Calculated properties

According to PBEsol, tetragonal KNaTl2Cl8 [I-4] has a transverse elastic wave velocity in the polycrystal of 1.127 km s⁻¹ and a θ_D from the mean sound velocity of 124.3 K.